Computed values

With r²SCAN+rVV10, we obtain for the reaction H2S(g) → SH* + H* (dissociative adsorption; SH goes to the In atom and H to the P atom) at two bonded surface atoms (bare In and bare P) on pristine InP(110) (1.47 nm² cell) a saddle-point distance R(S···In) of the bond formed in the reaction of 2.60 Å, a saddle-point distance R(H···P) of the bond formed in the reaction of 1.65 Å, a TS bond length of the scissile S-H bond of 1.81 Å and a lower bound on the magnitude of the unstable-mode frequency at the transition state of 809 1/cm.